Computed values

With r²SCAN+rVV10, we obtain for GaAl5P3As3 (P3m1) (+1% biaxial strain in the (0001) plane) an average electron effective mass of 0.34 m0.

Calculations on CdPbTe2 (R3m) with PW91 yield an average electron effective mass of 0.22 m0.

Calculations on Pb₂MgSe₂Te (P-3m1) (ε_[0001] = +2.4%, uniaxial) with DFT-PBEsol (remark: doubtful: the gap is so narrow that the bands may be inverted) yield an average electron effective mass of 0.21 m0.

With WC, we obtain for CaAl2ZrO6 (R32) (at 4.5 GPa) an average electron effective mass of 1.92 m0.